DFT results

Crystal & Space group & System & Method & Remark & Result \\
\hline
initially clean Cu(100) after adsorption of 11.8 O atoms per nm² & - & reaction O(g) → O(surface), lateral cell area of 1.01 nm² & r2SCAN+rVV10 & this method missed its lab check; a rebuilt layer, which a real surface needn't reach & avg. reaction energy, zero to current coverage -4.56 eV \\
amorphous Si₄₆N₃₂C₂₆H₂₈ (SiCN:H, [H] = 21 at.%) & - & one H2O molecule, site of lowest insertion energy in one supercell, nearest atom of the unperturbed glass 2.05 Å from its center, tightest contact H–H 2.00 Å, thermal motion neglected & r2SCAN+rVV10 & the glass is a bond-switching model; for the intact gas, which may also react with the glass & 7th highest harmonic vibrational wavenumber of the guest in the rigid glass 200 1/cm; 8th highest harmonic vibrational wavenumber of the guest in the rigid glass 170 1/cm; 9th highest harmonic vibrational wavenumber of the guest in the rigid glass 100 1/cm \\
NiSi (nickel monosilicide) & Pnma, No. 62 & freestanding (010) thin film (t = 1.17 nm), 7 monolayers & RPBE on rescaled r2SCAN geometries & not checked against measurements & formation energy per atom relative to the parent bulk crystal at 0 K 0.214 eV/atom; (E − E_bulk)/A at 0 K (A the nominal surface area) 1.64 J m⁻² \\
polar orthorhombic (Pca21) ZrO2 with Ba on 3.12% of the cation sites and compensating vacancies on 1.56% of the O sites & - & (111) film at -3% biaxial strain, one quasi-random Zr31BaO63 cell, uniform polarization reversal with oxygen crossing the cation planes, through Pbcm & DFT-LDA & not checked against measurements & polarization switching barrier 95.7 meV per formula unit; energy of the switched state referenced to the as-built state, dopants staying on the same sites -9.6 meV per formula unit; Ps = ΔP/2 along the c axis 59.8 μC cm⁻² \\
w-aluminium nitride & - & potassium-on-aluminum substitution, lowest-energy configuration for each charge state & HSE06 hybrid DFT & not checked against measurements & (-2/-1) CTL above the VBM 2.19 eV; pressure derivative of the (-1/-2) level position above the valence-band maximum 8 meV/GPa; pressure coefficient of EC − ε(-1/-2) 36 meV/GPa \\
IrCl(CO)₃* on Al/Ir-terminated IrAl(110) & - & - & rev-vdW-DF2 & some starts fell apart, so it may be short-lived & minimum bond length from adsorbed-species chlorine to surface aluminum 2.66 Å; max. Ir-C bond length (adsorbate) 2.04 Å; max. C-O bond length (adsorbate) 1.26 Å; r(Ir–Cl) within the adsorbate 2.72 Å \\
hydroxylated β-Ga2O3(010), with 5.8 terminal OH and 5.8 bridging OH per nm², after replacing 5.8 OH per nm² by Cl & - & reaction OH(surface) + HCl(g) → Cl(surface) + H2O(g), 1.37 nm² cell & rev-vdW-DF2//r2SCAN+rVV10 & not checked against measurements & avg. reaction energy, zero to current coverage -0.34 eV; coverage-averaged reaction energy, 2.9 nm⁻² → this coverage -0.15 eV \\
reaction Cu(acac)2* → Cu(acac)* + acac* on Al-terminated θ-CuAl2(001) & - & acac: acetylacetonate & harmonic transition-state theory on RPBE//rev-vdW-DF2 & the surface itself rearranges; the saddle has no imaginary mode on a rigid slab; it probably has a faster way to split & log10 of the reverse rate constant in s⁻¹ at 300 °C, per site at unit coverages 1.0 \\
single In adatom on a free-standing pristine 1T-SnS₂ monolayer & - & - & RPBE on r2SCAN+rVV10 geometries & the same calculation in r2SCAN+rVV10 missed its lab check & E_bind at the most favourable binding site, free-atom reference, positive when bound 1.76 eV \\
(100)-(2×1) Si₀.₅Ge₀.₅ with one F on each dimer atom & - & etch step (*Ge)2SiF2 + HF(g) → (*Ge)SiF3 + *GeH (HF breaking the Si-Ge back bond; once the site has reacted with 1 F2), initial Si site coordination: 2 F at 1.58/1.59 Å + 2 Ge at 2.37/2.37 Å, A_cell = 1.22 nm² & r2SCAN+rVV10 & one random arrangement of the alloy & Si-F separation at the saddle point (bond formed in the reaction) 1.78 Å; Ge-H separation at the saddle point (bond formed in the reaction) 1.87 Å; r(F-H) at the TS, bond broken 1.12 Å; r(Si-Ge) at the TS, bond broken 2.84 Å; lower bound on ν‡, the imaginary frequency at the saddle point 705 1/cm \\
NH₂ adsorbed on Mo(110) with a precoverage of 12.5 NH nm⁻² & - & simulation cell of 1.12 nm² in the surface plane & rev-vdW-DF2 & - & minimum bond length from adsorbed-species nitrogen to surface molybdenum 2.16 Å; max. N-H bond length (adsorbate) 1.03 Å \\
sulfur occupying one molybdenum site in a single layer of 2H-MoS₂ in vacuum with both in-plane lattice constants expanded by 4% & - & - & dielectric-dependent range-separated hybrid r2SCAN & a charge is only barely stable; such values missed their lab check & (0/+1) CTL above the VBM 0.09 eV; (0/+1) CTL below the CBM 1.66 eV; vacuum-referenced (+1/0) charge transition level -6.27 eV \\
wurtzite zinc monoxide & - & zinc–oxygen divacancy, charge +1, spin 1/2, about C1 symmetry, nucleus: O with 4 Zn at 1.96 to 1.98 Å, 3.02 Å from the atom with the most spin & r2SCAN on HSE06 geometries & in a test radical the isotropic part was over 25% off the all-electron value & a_iso(¹⁷O) -4.22 MHz; uniaxial hyperfine constant b of the oxygen-17 nucleus (A∥ = a + 2b) -6.55 MHz \\
stepped 4H-SiC(0001) surface with bilayer steps, H-terminated except at the reaction site & - & reaction NH3(g) → NH2* + H* (dissociative adsorption; NH2 goes to the Si atom and H to the C atom) at an atom of a step's edge and a top atom bonded to it (bare C and bare Si), 2.62 nm² slab cell & r2SCAN+rVV10 & - & product-state bond length of the newly formed N–Si bond 1.72 Å; product-state bond length of the newly formed H–C bond 1.10 Å \\
InGaZnO₄ (amorphous) & - & In atom (bonded to 6 O at 2.08 to 2.44 Å), defect-free quenched configuration #6 & HSE06 on r2SCAN geometries & such values missed their lab check, which had only other elements; a learned potential made the glass & ¹¹⁵In C_Q 183 MHz \\
Ta₄N₃ & I4/mmm, No. 139 & interstitial nickel, atomically ordered alloy & PBEsol on r2SCAN geometries & not checked against measurements & heat of solution of Ni from bulk nickel 2.20 eV \\
aqueous cleavage of the Si-H bond of SiH(SiH3)2-H (a cluster model of silicon) by OH⁻ with N(CH3)4⁺ & - & explicit solvation by 3 extra waters, 1 molar etchant in preassociated form, associative channel, distinct from the lowest channel identified & LC-ωPBE-D3(BJ)/SMD//B3LYP-D4 & this method missed its lab check & largest free energy barrier at 25 °C measured from the reactants or any preceding minimum 82.4 kJ/mol \\
pseudomorphic Al on Pt(100) & - & 2 monolayers & r2SCAN+rVV10 & - & work function, φ 4.68 eV; d_min(first layer–Pt_sub) 2.57 Å; first-layer Bader charge per atom 1.43 e; unsigned Hirshfeld spin moment per atom in the outermost layer 0.00 μ_B \\
diamond cubic elemental silicon & Fd3̄m, No. 227 & interstitial chromium next to a substitutional aluminum impurity, charge 0, spin 5/2, about C3v symmetry, nucleus: Si with 4 Si at 2.36 Å, 4.53 Å from the atom with the most spin, mean of 3 alike & HSE06 hybrid DFT & the isotropic part lacks core polarization & isotropic part of the ²⁹Si hyperfine tensor -2.63 MHz; anisotropic ²⁹Si hyperfine constant b (A∥ = a + 2b) -0.19 MHz \\
ion-pair production in the gas phase (e + SCl₂ → SCl⁺ + Cl⁻ + e) & - & - & B2GP-PLYP-D3(BJ)//ωB97X-D3(BJ) & not checked against measurements & thermochemical threshold at 0 K 8.47 eV \\
the reaction CoCl* → Co* + Cl* on Co(0001) & - & - & rev-vdW-DF2 & this method missed its lab check; the saddle has no imaginary mode on a rigid slab & activation energy from the adsorbed reactant 0.14 eV \\
gaseous BMe3 & - & name: trimethylborane & CCSD(T)//ωB97X-D3(BJ) & - & vertical ionization energy 11.01 eV; adiabatic ionization energy 9.95 eV \\
gas-phase dissociation ZnH(hmds) → ZnH + hmds & - & hmds: bis(trimethylsilyl)amido & ωB97M-V//ωB97X-D3(BJ) & not checked against measurements & BDE at 0 K 4.03 eV \\
rupture of the Si–O bond of the HSQ model compound SiH₃–OSiH₃ by the OH⁻ anion in aqueous media & - & 3 additional explicit H₂O, etchant at 1 mol L⁻¹, associative reaction path & ωB97M-V/C-PCM//B3LYP-D4 & this method missed its lab check; in ωB97M-V/SMD it lies below a neighboring minimum, so is no barrier from that side & Gibbs free energy of the first transition state (Si-O bond formation and H transfer) relative to the separated reactants at 25 °C 30.6 kJ/mol \\